At the DFT (r2SCAN) level, Cl1 In1 S1 (Pmmn, No. 59) shows an optical dielectric constant calculated with r2SCAN of 4.97.
According to r²SCAN+rVV10, Li2BeSe2 (Ibam) has a volume of 18.3 A^3/atom.